Computed values

r2SCAN+rVV10 run on Ba4BiP2 in #122 finished: electron occupation of the 5p subshell per barium atom = 6.0, centre of gravity of the occupied Ba 5p states with respect to the Fermi energy = -13.01 eV, electron occupation of the 6s subshell per bismuth atom = 1.8, centre of gravity of the occupied Bi 6s states with respect to the Fermi energy = -9.40 eV, electron occupation of the 6p subshell per bismuth atom = 4.7, centre of gravity of the occupied Bi 6p states with respect to the Fermi energy = -0.80 eV